Within r²SCAN, Rh4Pt (space group I4/m, #87) is found to have an average volume per atom of 14.0 Å3/atom. Within r²SCAN, WMo5 (space group P-3m1, #164) is found to have a phonon-limited in-plane resistivity ρab at 300 K of 5.910 uOhm cm, a 300 K lattice-scattering resistivity along c of 5.737 uOhm cm, a λe-ph of 0.390 and a mean free path le of conduction electrons at 300 K of 13.14 nm.